Simulation summary

rubidium tellurate in I4/mmm
functional: SevenNet-0 (machine-learned potential)
enthalpy of formation: -1.4 eV/atom

GaAl₂Cu₃Se₆ in C2
functional: r²SCAN+D3(BJ)
enthalpy of formation: -0.5 eV/atom

In₂AuIrMg₄ in P6̄m2
functional: r²SCAN+SOC
enthalpy of formation: -0.4 eV/atom

Zn₂HgPbTe₄ in P3m1
functional: r2SCAN meta-GGA
enthalpy of formation: -0.4 eV/atom